Computed values

formula, space group, case, functional, remark, result
V2WMoS8, P3m1, -, r2SCAN+rVV10, -, average DOS within approximately ±0.4 eV of the Fermi level 0.146 states/eV per atom; spin polarization around the Fermi energy -34.90 %; largest local magnetic moment (spin contribution) 0.967 Bohr magnetons
w-BN, P63mc, +0.8% biaxial strain in the (11-20) plane, PBE, -, reciprocal of the direction-averaged inverse hole effective mass 0.692 m0; strain energy 2.348 meV atom⁻¹; mean in-plane normal stress in the tension-positive convention 7.780 GPa
Sn₂SSe, -, "isolated sheet, uniaxial strain of -1.2% parallel to the shortest primitive vector", PBE, doubtful, CBM depth below vacuum 3.41 eV
MgZn₂O₃, "P3m1, #156", -, WC, doubtful, reciprocal of the direction-averaged inverse hole effective mass 0.616 m0
HfSnSSe₃, "P3m1, #156", -2% (0001) biaxial strain, TPSS, doubtful: the gap is so narrow that the bands may be crossed or inverted, computed minimum direct band gap 1.308 eV
GdRu2BGe, Cmcm, -, PBE+U, -, ΔH_f -0.47 eV/atom
AgLiO, "P4/mmm, #123", -, SevenNet-0 (machine-learned potential), without LO-TO splitting, maximum zone-center phonon frequency (no LO-TO splitting) 532 1/cm
high quartz (silicon dioxide), -, +2% [0001] uniaxial strain, TPSS, doubtful, reciprocal of the direction-averaged inverse hole effective mass 2.572 m0